DFT results

| Formula | Symmetry | System | Method | Remark | Conduction band minimum below the vacuum level [eV] |
|---|---|---|---|---|---|
| Ga2TeSe | R3m | sheet, 2 layers | PBEsol+D3 | doubtful | 3.7 |
| Ge2SSe | P2_1/m | atomically thin sheet, N = 2 layers | DFT (LDA) | - | 3.7 |